Calculated properties

* orthorhombic V3Mo2Tc3 (space group Pmmm, no. 47): DFT (r2SCAN) resistivity ρ at 300 K 7.7 μΩ-cm
* Zn3In (space group Cmcm): r2SCAN+rVV10, from the Fermi surface mean free-carrier plasma frequency ω_pl 8.39 eV
* rhombohedral Pt3S2 (space group R-3m, no. 166): vdW-DF-cx mean atomic volume 20.4 Å³/atom
* orthorhombic ZnAl3As3S (space group Pmn21, no. 31): HSEsol calculated smallest valence-to-conduction band separation at the same k-point 2.30 eV, calculated energy gap including spin-orbit interaction 2.25 eV
* rhombohedral Na4CaP14 (space group R-3, no. 148): hybrid DFT (HSE06) net magnetic moment μ 0.00 Bohr magnetons per atom
* MgMnPd (space group P4/nmm): DFT (r2SCAN) largest site-resolved magnetic moment 3.97 μB, J_s 0.00 T, Fermi-level spin polarization magnitude 0.00 %, E(lowest non-FM order) − E(FM) -246 meV per magnetic atom
* monoclinic Ba2PbInO6 (space group C2/m, no. 12): r2SCAN+rVV10 (remark: the magnetic order is undecided) largest site-resolved magnetic moment 0.17 μB, J_s 0.08 T, Fermi-level spin polarization magnitude 93 %, E(lowest non-FM order) − E(FM) 4 meV per magnetic atom
* orthorhombic CaTaNbO6 (space group Pna21, no. 33): DFT (r2SCAN) formation energy from the elements -3.21 eV per atom